Relaxed structures from a DFT study of these cases:
- an O vacancy with added Cl near the interface of amorphous HfO2 on amorphous InGaZnO4
- an O vacancy near the interface of amorphous HfO2 on amorphous InGaZnO4

They can include metastable forms and reference structures, such as a clean host or a free molecule. Learned potentials proposed many of the starting structures, and made any amorphous part.

A periodic cell (ClGa20Hf40In20O159Zn20, charge +1), relaxed in HSE06:
260
Lattice="11 0 0 0 11 0 0 0 26.3517" pbc="T T T"
O 7.792 1.006 0.079
O 5.935 8.39 0.108
In 1.636 9.304 0.231
O 5.139 0.049 0.47
O 4.217 5.725 0.458
O 3.335 8.278 0.725
Ga 0.834 4.304 0.776
In 9.412 2.136 0.917
O 10.303 5.551 0.863
Zn 5.224 1.98 1.041
O 0.139 7.956 1.121
O 7.578 9.725 1.541
Zn 6.956 7.506 1.574
O 7.142 5.401 1.725
In 4.793 9.534 1.83
In 1.865 1.017 1.949
In 9.655 9.56 1.879
O 0.718 10.28 1.865
O 1.78 5.379 2.011
Zn 7.234 0.537 2.111
O 0.829 2.861 2.081
O 3.644 2.114 2.225
Ga 8.955 5.487 2.269
In 3.578 6.585 2.288
O 8.767 7.433 2.296
O 6.615 2.379 2.394
Ga 0.601 6.778 2.47
O 9.235 0.817 2.641
O 9.221 3.632 2.663
O 5.329 7.719 2.777
O 3.187 10.424 2.85
Zn 2.887 3.722 2.931
Zn 6.149 4.173 2.899
O 1.927 7.809 3.166
O 5.832 10.81 3.43
O 4.46 4.838 3.46
O 10.427 5.916 3.636
Ga 1.608 9.602 3.587
Zn 4.229 0.908 3.733
In 0.092 3.86 3.83
Zn 8.128 2.439 3.871
O 10.283 9.29 3.931
O 1.219 0.585 4.111
O 7.688 5.973 4.53
In 9.119 7.593 4.526
In 10.197 0.364 4.606
O 1.977 4.016 4.637
In 5.817 7.17 4.73
O 3.703 6.824 4.918
Ga 6.84 10.361 4.87
O 7.295 8.634 4.991
O 6.775 3.268 5.06
O 8.183 0.658 5.239
O 10.232 2.613 5.214
O 3.764 1.691 5.419
O 2.071 9.416 5.442
In 3.654 4.824 5.542
Ga 7.286 4.81 5.901
In 2.043 0.6 6.089
Zn 5.454 2.138 6.104
Ga 3.027 8.002 6.111
O 5.667 5.624 6.293
O 6.013 0.069 6.367
O 9.948 7.485 6.46
O 10.983 10.726 6.496
O 4.775 8.46 6.706
Zn 0.418 8.77 6.751
Ga 10.699 3.022 6.952
Ga 7.784 0.953 7.1
O 0.114 4.736 7.443
O 8.379 4.876 7.391
O 1.856 7.393 7.366
Ga 4.897 10.116 7.485
O 1.053 1.889 7.625
O 3.347 4.484 7.559
Ga 9.813 6.073 7.578
O 6.536 2.23 7.723
Zn 5.604 6.974 7.713
O 3.171 10.72 7.692
O 9.255 2.136 7.77
Zn 1.796 5.58 8.077
O 8.504 10.582 8.099
In 10.452 0.363 8.431
O 7.267 7.275 8.656
O 0.638 9.505 8.833
In 7.91 3.434 8.931
O 5.794 10.379 9.049
Zn 2.124 2.197 9.171
Ga 4.272 4.492 9.239
Ga 2.412 9.957 9.222
O 4.628 6.366 9.255
O 10.339 6.652 9.322
In 7.649 9.163 9.278
Zn 5.616 1.408 9.439
O 4.017 2.656 9.528
O 3.713 8.827 9.812
O 6.23 4.423 10.006
O 2.486 5.38 10.097
Ga 10.988 8.294 10.079
O 2.28 0.406 10.301
O 7.327 1.901 10.281
O 10.229 0.863 10.404
In 6.46 6.532 10.496
Ga 3.257 7.121 10.497
O 9.164 3.923 10.588
O 9.369 9.003 10.634
Ga 9.764 5.644 10.769
Ga 4.975 9.863 10.904
O 1.472 2.7 10.972
O 1.499 7.88 11.075
O 6.537 8.743 11.057
O 5.174 0.677 11.27
In 8.474 0.626 11.376
Zn 0.767 0.56 11.561
In 3.502 1.788 11.591
Ga 1.835 4.369 11.615
O 8.307 6.402 11.578
Zn 6.897 3.283 11.686
O 4.666 6.698 11.835
O 0.133 5.186 11.912
O 3.632 3.88 12.082
In 10.023 3.229 12.464
O 4.161 9.388 12.488
In 8.734 8.413 12.583
O 0.487 9.951 12.65
Ga 4.578 5.185 12.84
O 8.139 2.159 12.872
Ga 1.244 8.311 12.974
O 6.312 4.497 13.111
Zn 5.559 8.213 13.114
O 8.325 10.494 13.071
O 10.957 1.56 13.207
O 10.55 7.474 13.348
O 2.885 1.035 13.432
O 2.182 6.707 13.536
O 1.365 3.943 13.585
Zn 7.868 5.774 13.584
O 7.251 7.596 13.723
O 9.52 4.626 13.986
Zn 10.469 10.734 14.027
Hf 0.4 5.736 14.131
Zn 3.482 10.22 14.079
Hf 1.582 2.139 14.464
Hf 7.688 0.971 14.613
O 4.346 5.405 14.67
O 5.859 2.218 14.811
O 1.995 8.834 14.807
O 4.633 8.49 14.871
Hf 5.791 4.151 15.306
Hf 3.256 7.066 15.383
O 9.221 10.946 15.509
O 0.86 0.38 15.603
O 7.416 5.256 15.639
O 8.594 2.399 15.741
O 6.303 10.911 15.677
O 0.208 2.931 15.848
O 2.956 2.555 15.942
O 1.757 5.659 15.915
O 10.303 6.083 15.897
O 3.724 10.649 16.102
Hf 9.364 4.282 16.155
Hf 4.754 1.367 16.37
Hf 5.619 9.145 16.494
Hf 1.506 9.727 16.605
Hf 10.229 1.296 16.729
O 7.533 8.391 16.653
O 5.282 7.053 16.78
O 5.303 3.531 17.088
O 10.936 8.414 17.065
O 2.587 7.898 17.217
Hf 0.635 6.494 17.449
Hf 7.106 6.466 17.383
Hf 1.8 3.449 17.476
O 10.87 4.324 17.7
O 8.367 4.8 17.853
Hf 9.073 9.073 17.9
O 10.359 10.723 17.986
O 5.615 1.173 18.141
O 0.931 1.833 18.267
O 9.254 2.102 18.341
O 2.309 10.34 18.315
O 5.126 9.434 18.52
O 3.247 2.514 18.607
O 2.037 5.296 18.609
O 7.847 10.515 18.599
O 8.177 7.425 18.821
Hf 5.226 3.027 19.2
Cl 5.613 5.669 19.23
O 10.514 6.179 19.214
Hf 3.28 8.619 19.191
Hf 9.625 3.929 19.337
Hf 2.332 0.953 19.604
Hf 9.406 0.573 19.707
O 1.432 7.886 19.695
Hf 6.114 10.876 19.765
O 9.827 9.022 19.922
O 6.982 2.99 20.118
Hf 1.189 5.823 20.396
O 4.692 1.295 20.454
O 0.355 0.314 20.579
O 0.358 4.018 20.627
Hf 9.144 7.034 20.578
O 2.845 10.028 20.646
O 8.637 5.071 20.66
O 9.564 2.316 20.834
O 3.968 7.598 20.78
O 4.281 3.88 20.854
O 7.836 0.187 20.974
Hf 0.582 9.237 21.094
O 2.213 2.039 21.362
O 5.831 9.719 21.465
O 10.929 7.1 21.695
Hf 4.359 5.738 21.836
Hf 0.301 2.254 21.886
Hf 7.518 3.767 21.897
O 7.881 7.786 21.928
O 2.256 5.897 22.079
O 6.287 5.373 22.164
Hf 4.096 2.33 22.322
Hf 3.983 9.217 22.36
O 9.964 9.618 22.521
Hf 7.778 9.762 22.453
O 1.89 8.714 22.597
O 3.985 0.216 22.857
O 6.106 2.569 22.926
O 8.473 5.272 23.216
O 4.884 7.395 23.204
O 8.682 2.74 23.345
O 3.951 4.297 23.29
O 0.529 0.806 23.451
Hf 1.289 7.007 23.509
O 0.362 3.373 23.558
Hf 7.056 6.715 23.603
O 8.411 0.05 24.046
O 7.103 8.765 24.113
O 3.192 2.078 24.299
Hf 9.655 4.231 24.424
Hf 10.299 10.419 24.408
O 6.043 0.294 24.549
O 10.797 6.04 24.533
Hf 7.212 1.975 24.612
O 3.777 9.285 24.56
O 2.718 6.442 24.743
Hf 4.057 0.249 24.905
O 5.712 5.766 24.903
O 0.475 8.62 24.898
Hf 1.166 2.002 25.034
Hf 3.967 4.297 25.27
Hf 4.395 7.401 25.396
O 8.201 6.549 25.455
O 5.469 2.984 25.745
O 8.182 3.543 25.722
Hf 7.178 10 25.808
O 10.721 0.747 25.916
Hf 9.981 7.253 25.928
O 9.213 9.261 25.923
O 10.716 3.241 26.019
O 2.196 3.658 26.035
O 2.307 0.39 26.143
Zn 6.941 4.975 26.211

A periodic cell (Ga20Hf40In20O160Zn20), relaxed in r2SCAN:
260
Lattice="11 0 0 0 11 0 0 0 26.3517" pbc="T T T"
O 7.826 1.062 0.048
O 5.935 8.433 0.087
In 1.642 9.339 0.231
O 4.258 5.767 0.447
O 5.136 0.115 0.468
O 3.348 8.302 0.718
Ga 0.795 4.346 0.755
O 10.25 5.567 0.831
In 9.443 2.192 0.956
Zn 5.222 2.059 1.056
O 0.162 7.966 1.085
O 7.537 9.791 1.527
Zn 6.943 7.561 1.576
O 7.125 5.462 1.691
In 4.795 9.595 1.845
O 0.703 10.314 1.842
In 9.64 9.621 1.874
In 1.832 1.067 1.967
O 0.705 2.872 2.024
O 1.768 5.405 1.982
Zn 7.239 0.608 2.107
O 3.624 2.17 2.211
O 8.775 7.505 2.229
O 6.646 2.447 2.343
Ga 8.928 5.542 2.277
In 3.586 6.62 2.307
Ga 0.61 6.823 2.466
O 9.25 0.81 2.613
O 9.181 3.68 2.683
O 5.332 7.776 2.779
O 3.163 10.466 2.848
Zn 2.904 3.779 2.923
Zn 6.175 4.228 2.921
O 1.933 7.857 3.152
O 4.468 4.888 3.433
O 5.804 10.892 3.401
O 10.412 5.973 3.614
Ga 1.569 9.641 3.607
Zn 4.185 0.952 3.749
In 0.075 3.899 3.836
Zn 8.113 2.49 3.912
O 10.335 9.328 3.922
O 1.209 0.637 4.104
O 7.681 6.036 4.464
In 9.132 7.652 4.524
In 10.184 0.41 4.631
O 1.974 4.062 4.599
In 5.791 7.264 4.763
Ga 6.823 10.436 4.841
O 3.662 6.84 4.915
O 7.313 8.715 4.939
O 6.705 3.358 4.998
O 8.149 0.762 5.183
O 10.198 2.646 5.214
O 3.711 1.778 5.405
O 2.063 9.453 5.453
In 3.68 4.821 5.551
Ga 7.279 4.88 5.853
In 2.021 0.649 6.128
Zn 5.399 2.206 6.1
Ga 3.009 8.024 6.125
O 5.976 0.135 6.324
O 5.673 5.697 6.3
O 9.972 7.557 6.45
O 10.988 10.79 6.521
O 4.784 8.502 6.659
Zn 0.419 8.849 6.793
Ga 10.659 3.074 6.964
Ga 7.769 1.013 7.079
O 0.14 4.797 7.34
O 8.381 4.938 7.328
O 1.863 7.462 7.435
Ga 9.825 6.118 7.54
Ga 4.915 10.155 7.473
O 3.336 4.484 7.573
O 1.015 1.947 7.67
O 6.492 2.28 7.683
Zn 5.641 7.051 7.726
O 3.18 10.751 7.719
O 9.213 2.195 7.779
O 8.528 10.594 7.973
Zn 1.793 5.613 8.075
In 10.411 0.446 8.497
O 7.283 7.369 8.675
In 7.8 3.54 8.885
O 0.668 9.602 8.887
O 5.778 10.409 9.05
Zn 2.067 2.289 9.217
Ga 4.268 4.528 9.243
O 4.566 6.479 9.217
O 10.401 6.648 9.27
In 7.669 9.275 9.343
Ga 2.463 10.03 9.275
Zn 5.571 1.383 9.43
O 3.977 2.64 9.563
O 6.127 4.519 9.96
Ga 0.025 8.278 10.031
O 3.704 8.923 10.043
O 2.509 5.354 10.092
O 7.198 2.066 10.281
O 2.259 0.482 10.369
O 9.24 3.971 10.363
O 10.127 0.993 10.531
In 6.432 6.584 10.496
Ga 3.256 7.123 10.499
Ga 9.78 5.671 10.729
O 9.442 8.94 10.672
O 1.25 2.788 10.959
O 1.5 7.819 11.062
Ga 5.015 9.791 11.139
In 8.177 0.455 11.243
O 6.558 8.685 11.171
O 5.243 0.607 11.367
Zn 0.711 0.419 11.55
In 3.557 1.754 11.606
Ga 1.839 4.393 11.618
O 8.298 6.342 11.573
Zn 6.859 3.232 11.776
O 0.124 5.192 11.893
O 4.63 6.684 11.87
In 10.15 2.915 11.958
O 3.629 3.83 12.05
In 8.662 8.352 12.567
O 0.604 9.911 12.72
O 8.18 2.071 12.78
Ga 4.59 5.13 12.81
O 4.337 9.317 12.828
Ga 1.179 8.209 12.933
O 6.312 4.468 13.143
O 8.388 10.43 13.121
O 10.984 1.477 13.229
O 10.507 7.421 13.37
Zn 5.599 8.044 13.395
O 2.916 1.021 13.452
Zn 7.96 5.63 13.54
O 2.114 6.644 13.493
O 1.429 3.909 13.562
O 7.306 7.435 13.819
O 9.54 4.456 13.939
Zn 10.365 10.655 13.935
Hf 0.284 5.607 14.046
Zn 3.34 10.238 14.142
Hf 1.548 2.115 14.422
Hf 7.737 0.98 14.52
O 4.289 5.365 14.633
O 5.901 2.253 14.755
O 2.016 8.771 14.844
Hf 3.064 6.953 15.305
Hf 5.754 4.202 15.381
O 4.822 7.988 15.366
O 9.225 10.873 15.504
O 0.895 0.297 15.635
O 6.366 10.916 15.603
O 7.484 5.134 15.661
O 8.617 2.302 15.756
O 0.212 2.851 15.845
O 2.968 2.477 15.938
O 1.722 5.504 15.885
O 10.269 5.986 15.863
Hf 9.399 4.152 16.096
O 3.86 10.526 16.067
Hf 4.79 1.357 16.263
Hf 5.655 9.317 16.536
Hf 1.345 9.61 16.642
Hf 10.243 1.188 16.697
O 7.392 8.211 16.764
O 5.351 3.244 17.064
O 5.234 5.814 17.112
O 10.816 8.275 17.054
O 2.47 7.758 17.215
Hf 0.582 6.363 17.412
Hf 1.839 3.394 17.455
Hf 7.236 6.203 17.502
O 10.907 4.256 17.682
O 8.477 4.68 17.891
Hf 9.002 8.958 17.927
O 10.38 10.593 17.954
O 5.5 0.957 18.108
O 0.954 1.763 18.263
O 9.3 2.005 18.346
O 2.297 10.255 18.257
O 2.067 5.227 18.533
O 5.646 5.371 18.496
O 5.143 9.219 18.525
O 7.813 10.446 18.559
O 3.255 2.498 18.655
O 8.21 7.292 18.909
Hf 5.27 2.996 19.143
Hf 3.256 8.485 19.105
O 10.616 6.143 19.253
Hf 9.763 3.843 19.366
Hf 2.351 0.883 19.527
Hf 9.45 0.486 19.688
O 1.354 7.981 19.699
Hf 6.087 10.797 19.755
O 9.769 9.02 19.947
O 7.04 3.105 20.041
Hf 1.407 5.904 20.345
O 3.649 6.918 20.309
O 0.447 0.233 20.529
O 4.874 1.332 20.496
O 0.495 4.032 20.611
Hf 9.225 6.958 20.645
O 3.126 9.948 20.566
O 8.765 5.002 20.68
O 9.693 2.226 20.808
O 4.372 3.932 20.772
O 7.819 0.187 20.928
Hf 0.533 9.223 21.119
O 2.303 1.968 21.313
O 5.834 9.641 21.455
O 10.976 7.128 21.73
Hf 4.309 5.699 21.848
Hf 0.41 2.291 21.856
Hf 7.489 3.83 21.862
O 7.94 7.809 21.927
O 6.297 5.48 22.011
O 2.198 5.807 22.189
Hf 4.141 2.348 22.288
Hf 3.996 9.355 22.42
Hf 7.803 9.785 22.435
O 1.953 8.73 22.548
O 9.963 9.644 22.516
O 4.045 0.285 22.873
O 6.125 2.622 22.907
O 4.798 7.457 23.058
O 8.441 5.328 23.192
O 8.694 2.786 23.284
O 3.964 4.261 23.275
O 0.565 0.82 23.432
O 0.39 3.402 23.524
Hf 1.293 7.03 23.52
Hf 7.038 6.775 23.551
O 8.419 0.089 24.012
O 7.038 8.818 24.073
O 3.176 2.102 24.279
Hf 9.658 4.259 24.373
Hf 10.309 10.46 24.411
O 6.052 0.353 24.546
O 10.782 6.076 24.522
Hf 7.244 2.023 24.593
O 3.778 9.364 24.589
O 5.677 5.822 24.819
O 2.728 6.463 24.762
O 0.476 8.667 24.87
Hf 4.069 0.339 24.962
Hf 1.168 2.032 25.024
Hf 3.952 4.338 25.273
O 8.159 6.63 25.41
Hf 4.389 7.455 25.396
O 5.441 3.011 25.721
O 8.151 3.627 25.657
Hf 7.173 10.052 25.798
O 10.729 0.776 25.902
Hf 9.954 7.285 25.925
O 9.197 9.302 25.903
O 10.691 3.28 25.961
O 2.184 3.698 26.031
O 2.311 0.449 26.155
Zn 6.927 5.066 26.174
